LAK on r2SCAN geometries gives an O atom (bonded to 2 In and 1 Ga; 2.02 Å from the defect) at an O vacancy (charge +2; the missing O was bonded to 1 In, 1 Ga and 1 Zn; nearest metals In at 2.2 Å, Zn at 2.2 Å, Ga at 2.8 Å, Zn at 3.1 Å and In at 3.5 Å) in reduced-density amorphous InGaZnO4 (ρ = 5.24 g cm⁻³) (remark: such values missed their lab check; a learned potential made the glass; includes a lasting rearrangement of the glass) a ¹⁷O quadrupolar coupling constant C_Q of 5.48 MHz.